First-principles data

When Pt on C's site in 3C-SiC (F-43m) (neutral, 1e20 defects/cm³) is calculated with HSE06 (partly with r2SCAN force constants) + T-matrix and Boltzmann transport (remark: the same calculation in r2SCAN missed its lab check; from a small supercell, whose images affect the defect strongly), the average defect scattering rate of 2 THz phonons from mass contrast alone is 4.7 ns⁻¹, the average defect scattering rate of 3 THz phonons from mass contrast alone is 65 ns⁻¹, the average defect scattering rate of 4 THz phonons from mass contrast alone is 840 ns⁻¹, the average defect scattering rate of 6 THz phonons from mass contrast alone is 130 ns⁻¹, the average defect scattering rate of 8 THz phonons from mass contrast alone is 66 ns⁻¹ and the average defect scattering rate of 12 THz phonons from mass contrast alone is 78 ns⁻¹. We ran r2SCAN-D4//PBE0-D3(BJ) on the gas-phase reaction [Cu(NEt2)]2 → 2 Cu(NEt2) (remark: not checked against measurements) and found that its dissociation enthalpy (T = 298 K) is 245.8 kJ/mol.